According to transition-state theory on HSE06-D3(BJ)//r2SCAN+rVV10 with a ωB97M-V cluster correction, the etch step (*O)2SiF2 + Cl(g) → (*O)SiClF2 + *O• (Cl• breaking the Si-O back bond, from the Si side; once the site has reacted with 1 HF) on α-cristobalite SiO2(101) with 4.9 F per nm² (1.63 nm² cell) (remark: r2SCAN+rVV10 missed its lab check on barriers; semilocal DFT tends to lower or remove radicals' barriers; without the halogen atom's spin-orbit coupling) has a log10 of the rate in s⁻¹ at which a free site reacts over the barrier with the gas at 1 Torr, 25 °C of -22.9, a log10 of the rate in s⁻¹ at which a free site reacts over the barrier with the gas at 1 Torr, 250 °C of -11.2 and a log10 of the rate in s⁻¹ at which a free site reacts over the barrier with the gas at 1 Torr, 600 °C of -4.8.